| compound | system | functional | remark | C_Q(¹⁷O) [MHz] |
|---|---|---|---|---|
| InGaZnO4 (amorphous) | O atom (bonded to 2 In and 1 Ga at 1.90 to 2.12 Å), defect-free, quenched sample 4 | r2SCAN with semicore states | such values missed their lab check; a learned potential made the glass | 5.27 |